DFT results

| crystal | system | functional | Zn···Cl separation in the nascent bond [Å] | MBO(Zn···Cl) for the bond being formed |
|---|---|---|---|---|
| gas-phase ligand-exchange TS for Hf(C2H5)Cl3 + Zn(C2H5)2 → Hf(C2H5)2Cl2 + Zn(C2H5)Cl | on the singlet potential energy surface | ωB97X-D3(BJ) | 2.33 | 0.57 |